Simulation summary

* α-cristobalite SiO2(101) with 4.9 single silanols per nm², reaction O-AlEt2* + O3 → O-AlEt(OOOEt)* (oxidant's insertion; following O-H* + AlEt3 → O-AlEt2* + C2H6; the grafted Al is bonded to one O and one OH of the surface), 1.63 nm² cell: rev-vdW-DF2//r2SCAN+rVV10 (remark: not checked against measurements; a barrierless path may exist; a lower path may exist; a spin crossing wasn't calculated; its electronic state is in doubt; one determinant describes ozone poorly) transition-state energy relative to the separated reactants -1.04 eV, backward reaction barrier 2.52 eV
* Hf2Si2O5N2 with an amorphous structure, reaction Si-O + H2 → Si-H + H-O of one molecule with one Si-O bond, one Si–O bond (1.64 Å) chosen for a low-lying TS, with 3 O and 1 N around the attacked Si, and 1 Si and 2 Hf around the leaving O, whose other bonds lie at 90° and 138° to it: r2SCAN on r2SCAN+rVV10 geometries (remark: barely checked against measurements; a learned potential made the glass; other bonds change too; probably about 0.2 eV too low, to judge by coupled cluster on molecules; the search is unsure in glasses with a metal; the attacked bond doesn't fully break) transition state energy E_TS (referenced to the free gas and pristine glass) 1.56 eV, E_a (from the molecule's lowest state next to the bond) 1.44 eV
* As2Se3 with an amorphous structure, reaction As-Se + HCl → As-Cl + H-Se of one molecule with one As-Se bond, for cleavage of one 2.42 Å bond selected for a low transition-state energy, where the attacked As has 3 Se neighbors and the departing Se has 2 As neighbors, with an As–Se–As angle of 105°: PBE0-D3(BJ) on r2SCAN+rVV10 geometries (remark: barely checked against measurements; a learned potential made the glass; probably about 0.2 eV too low, to judge by coupled cluster on molecules; the attacked bond doesn't fully break) transition state energy E_TS (referenced to the free gas and pristine glass) 0.29 eV, E_a (from the molecule's lowest state next to the bond) 0.72 eV